[ωB97M-V/SMD//B3LYP-D4] second transition state in the aqueous oxidation of the Ge-Si bond of Ge(SiH3)(OH)2-SiH3 (a cluster model of SiGe) by HO2⁻, 4 further explicit waters, etchant at 1 mol/L, multistep oxidation; at this point: Ge-O forms, Ge-Si breaks, O-O breaks and H transfer: Ge-Si Wiberg bond order (bond to the leaving group) = 0.41, intrinsic atomic orbital charge on the central Ge = 0.64 e, intrinsic atomic orbital charge on the leaving Si = 0.82 e, Ge-O Wiberg bond order (forming bond) = 0.17
[ωB97M-V/SMD//B3LYP-D4] first intermediate in the aqueous cleavage of the Ge-Si bond of Ge(OH)2F-SiH3 (a cluster model of SiGe) by F⁻, 3 further explicit waters, etchant at 1 mol/L, associative path; at this point: adduct: Ge-Si Wiberg bond order (bond to the leaving group) = 0.91, intrinsic atomic orbital charge on the central Ge = 1.38 e, intrinsic atomic orbital charge on the leaving Si = 0.41 e
[ωB97M-V/SMD//B3LYP-D4] intermediate (IM) on the aqueous-phase pathway for Ge–Si bond breaking by H₃PO₄ in the Ge(SiH₃)(OH)₂-SiH₃ cluster model of SiGe, 3 further explicit waters, etchant at 1 mol/L, direct path with no adduct; at this point: with the bond broken and a new group on the center: Ge-Si Wiberg bond order (bond to the leaving group) = 0.06, intrinsic atomic orbital charge on the central Ge = 1.29 e, intrinsic atomic orbital charge on the leaving Si = -0.25 e
[ωB97M-V/SMD//B3LYP-D4] the intermediate in the aqueous cleavage of the Ge-Si bond of Ge(OH)2F-SiH3 (a cluster model of SiGe) by OH⁻, 3 further explicit waters, etchant at 1 mol/L, associative path; at this point: adduct: Ge-Si Wiberg bond order (bond to the leaving group) = 0.91, intrinsic atomic orbital charge on the central Ge = 1.32 e, intrinsic atomic orbital charge on the leaving Si = 0.41 e